Computed values

r2SCAN run on interstitial N2 in amorphous In-Ga-O (In:Ga = 1:1), charge 0, as an N2 molecule, with N bonded to In at 2.50 Å, and N bonded to no metal (remark: a learned potential made the glass) finished: interatomic distance in the N–N bond = 1.097 angstrom, largest harmonic vibrational wavenumber with only the defect atoms free to move = 2349 1/cm, average Bader charge of those N atoms = -0.06 e
r2SCAN run on an interstitial N2 molecule in amorphous In-Ga-Zn oxide (In:Ga:Zn = 1:3:2), charge 0, as an N2 molecule, with N bonded to no metal, and N bonded to no metal (remark: a learned potential made the glass) finished: interatomic distance in the N–N bond = 1.094 angstrom, largest harmonic vibrational wavenumber with only the defect atoms free to move = 2395 1/cm, average Bader charge of those N atoms = -0.04 e
r2SCAN run on an interstitial N2 molecule in amorphous Ga-Zn oxide (Ga:Zn = 1:5), charge 0, as an N2 molecule, with N bonded to Zn at 2.44 Å, and N bonded to no metal (remark: a learned potential made the glass) finished: interatomic distance in the N–N bond = 1.096 angstrom, largest harmonic vibrational wavenumber with only the defect atoms free to move = 2362 1/cm, average Bader charge of those N atoms = -0.06 e
r2SCAN run on interstitial N2 in amorphous InGaZnO_x (In:Ga:Zn = 1:4:1), charge 0, as an N2 molecule, with N bonded to Zn at 2.44 Å, and N bonded to no metal (remark: a learned potential made the glass) finished: interatomic distance in the N–N bond = 1.095 angstrom, largest harmonic vibrational wavenumber with only the defect atoms free to move = 2374 1/cm, average Bader charge of those N atoms = -0.04 e
r2SCAN run on single N2 molecule in an interstitial position in amorphous InGaZnO4 cooled from the melt at 270 K/ps, charge 0, as an N2 molecule, with N bonded to no metal, and N bonded to no metal (remark: a learned potential made the glass) finished: interatomic distance in the N–N bond = 1.093 angstrom, largest harmonic vibrational wavenumber with only the defect atoms free to move = 2404 1/cm, average Bader charge of those N atoms = -0.02 e
r2SCAN run on interstitial N2 in amorphous InGaZnO_x (In:Ga:Zn = 1:1:4), charge 0, as an N2 molecule, with N bonded to no metal, and N bonded to no metal (remark: a learned potential made the glass) finished: interatomic distance in the N–N bond = 1.097 angstrom, largest harmonic vibrational wavenumber with only the defect atoms free to move = 2349 1/cm, average Bader charge of those N atoms = -0.06 e
r2SCAN run on an interstitial N2 molecule in amorphous In-Ga oxide (In:Ga = 2:1), charge 0, as an N2 molecule, with N bonded to no metal, and N bonded to no metal (remark: a learned potential made the glass) finished: interatomic distance in the N–N bond = 1.095 angstrom, largest harmonic vibrational wavenumber with only the defect atoms free to move = 2374 1/cm, average Bader charge of those N atoms = -0.06 e
r2SCAN run on interstitial N2 in amorphous In-Zn-O (In:Zn = 1:5), charge 0, as an N2 molecule, with N bonded to no metal, and N bonded to Zn at 2.21 Å (remark: a learned potential made the glass) finished: interatomic distance in the N–N bond = 1.099 angstrom, largest harmonic vibrational wavenumber with only the defect atoms free to move = 2318 1/cm, average Bader charge of those N atoms = -0.07 e